Computed values

Crystal	Symmetry	Functional	Result
CuMgMn3O8	Cm, monoclinic	r²SCAN+U shifted to the HSE06 gap	refractive index at long wavelengths 2.25; electronic permittivity 5.04; refractive index at 589 nm 2.36; birefringence at long wavelengths 0.091; birefringence at 589 nm 0.079; onset of direct absorption at 1 per μm 2.77 eV
Nb2PtSn	P4/mmm, tetragonal	r²SCAN	volume 17.7 Å³ per atom